Task: estimate the r²SCAN+rVV10, averaged at 300 K result for InGeAsO6 in P312, #149.
Answer: mean hole effective mass m_h* 4.42 m0

Task: estimate the r²SCAN, averaged at 300 K, over all directions result for ordered CuGa0.5Al0.5O2 in P-3m1, #164.
Answer: mean hole effective mass m_h* 3.19 m0

Task: estimate the r²SCAN+rVV10, without spin-orbit coupling, averaged at 300 K, over all directions result for K2Bi(BO3)(CO3) in R-3m, #166.
Answer: mean hole effective mass m_h* 2.44 m0

Task: estimate the r²SCAN+rVV10, without spin-orbit coupling, averaged at 300 K, over all directions result for Na2SrTeI2 in P4/nmm, #129.
Answer: mean hole effective mass m_h* 0.68 m0

Task: estimate the r²SCAN, averaged at 300 K, over all directions result for ZnBe2S3 in P61.
Answer: mean hole effective mass m_h* 1.20 m0

Task: estimate the r²SCAN+rVV10, without spin-orbit coupling, averaged at 300 K, over all directions result for MgBe4Se2S3 in Imm2, #44.
Answer: mean hole effective mass m_h* 0.52 m0

Q: What does r²SCAN+rVV10, without spin-orbit coupling, averaged at 300 K, over all directions give for Mg2ZnBeTe4 in Pc, #7?
A: The mean hole effective mass m_h* is 1.05 m0.

Q: What does r²SCAN+rVV10, averaged at 300 K give for YTiSbO6 in P312, #149?
A: The mean hole effective mass m_h* is 4.47 m0.

Q: What does r²SCAN, averaged at 300 K, over all directions give for ordered Mg0.5Zn0.5O in Pmmn, #59?
A: The mean hole effective mass m_h* is 1.51 m0.

Task: estimate the a calculation of effective masses (r²SCAN on HSE06's structure, without spin-orbit coupling) result for Be2Ga5P5Se2 in Imm2.
Answer: mean hole effective mass m_h* 0.35 m0, m_h* along the lightest direction 0.15 m0, hole effective mass in the heaviest direction 20.14 m0, DOS effective mass m_d* for holes 0.72 m0, splitting between the top two valence bands at the VBM 0.38 eV and smallest separation ΔE_min to the next band for near-edge hole states 0.08 eV

Task: estimate the r²SCAN+U+rVV10, without spin-orbit coupling, averaged at 300 K, over all directions result for LiCa2Mg12Ni4AlO20 in Cm, #8.
Answer: mean hole effective mass m_h* 1.99 m0

Q: What does r²SCAN+rVV10, without spin-orbit coupling, averaged at 300 K, over all directions give for Y3AgSiSe7 in R3, #146?
A: The mean hole effective mass m_h* is 1.18 m0.

Q: What does r²SCAN, averaged at 300 K, over all directions give for ZnBe4S5 in Cmc21?
A: The mean hole effective mass m_h* is 1.03 m0.

Task: estimate the r²SCAN+rVV10, without spin-orbit coupling, averaged at 300 K, over all directions result for CaMgS2 in Fd-3m.
Answer: mean hole effective mass m_h* 1.10 m0

Task: estimate the r²SCAN, averaged at 300 K, over all directions result for gamma-Mg2SiO4.
Answer: mean hole effective mass m_h* 4.23 m0

Q: What does r²SCAN, averaged at 300 K, over all directions give for Ga(NH2)F2 in Pnma, #62?
A: The mean hole effective mass m_h* is 2.27 m0.